{"compound": "bare Ru(0001)", "system": "surface Ru atom (bonded to 9 Ru, and to Si of the adsorbate; level with the adsorbate-free surface's top heavy atom) beside reacted SiH3 (split into SiH (on Ru) and 2 × H (on Ru)), coverage 0.99 per nm²", "method": "r2SCAN+rVV10", "remark": "other products may be lower", "minimum Ru–Ru bond length [Å]": 2.59, "Ru-Ru bond length (max) [Å]": 2.84, "Ru–Si bond length to the adsorbate [Å]": 2.35}